DFT results

Formula; Case; Functional; Remark; Shortest bond from adsorbate Cr to surface Ru [Å]; Shortest bond from adsorbate C to surface Ru [Å]; Shortest bond from adsorbate O to surface Ru [Å]; Largest change in C-O bond length on adsorption [Å]; Largest change in Cr-C bond length on adsorption [Å]
Cr(CO)6 on clean Ru(0001); not dissociated, surface concentration 0.99E14 cm-2; r2SCAN+rVV10; at best metastable, as a reacted form is lower in r2SCAN+rVV10; 2.77; 2.14; 2.10; 0.110; 0.089